* BiPb$_{2}$TlLi$_{8}$O$_{12}$ [P2]: r²SCAN modulus of elasticity in shear 43 GPa, Young's modulus of elasticity 110 GPa
* InAl(PO4)2 [C2/m]: r²SCAN modulus of elasticity in shear 80 GPa, Young's modulus of elasticity 195 GPa
* Fe$_{2}$Nb [Fd-3m]: r²SCAN modulus of elasticity in shear 90 GPa, Young's modulus of elasticity 231 GPa
* AlVO4 [R-3]: r2SCAN+rVV10 modulus of elasticity in shear 45 GPa, Young's modulus of elasticity 110 GPa
* Zr$_{2}$La$_{2}$O$_{5}$SeS [I4mm]: r²SCAN modulus of elasticity in shear 51 GPa, Young's modulus of elasticity 134 GPa
* La$_{2}$SiO$_{4}$Te [Pbcm]: r2SCAN+rVV10 modulus of elasticity in shear 51 GPa, Young's modulus of elasticity 132 GPa
* Ti2SnSeS4 [P21/c]: r2SCAN+rVV10 modulus of elasticity in shear 22 GPa, Young's modulus of elasticity 54 GPa
* LaCuI4 [P4/nbm]: r2SCAN+D4 modulus of elasticity in shear 8 GPa, Young's modulus of elasticity 21 GPa
* Cs6SnO [R3m]: r2SCAN+rVV10 modulus of elasticity in shear 1 GPa, Young's modulus of elasticity 2 GPa
* SnY$_{6}$S$_{4}$ [Cmcm]: r²SCAN modulus of elasticity in shear 42 GPa, Young's modulus of elasticity 108 GPa
* Pd2Bi3 [P63/mmc]: r²SCAN modulus of elasticity in shear 18 GPa, Young's modulus of elasticity 51 GPa
* AlAgTi [P2/m]: r²SCAN modulus of elasticity in shear 52 GPa, Young's modulus of elasticity 135 GPa
* Na2IrN [P3112]: r²SCAN modulus of elasticity in shear 19 GPa, Young's modulus of elasticity 50 GPa
* In$_{7}$Te$_{8}$I$_{5}$ [P1]: r2SCAN+rVV10 modulus of elasticity in shear 10 GPa, Young's modulus of elasticity 25 GPa
* WTeO$_{6}$ [R-3]: r²SCAN modulus of elasticity in shear 109 GPa, Young's modulus of elasticity 226 GPa
* Ta$_{6}$InSi$_{6}$N$_{15}$ [P-62m]: r²SCAN modulus of elasticity in shear 57 GPa, Young's modulus of elasticity 148 GPa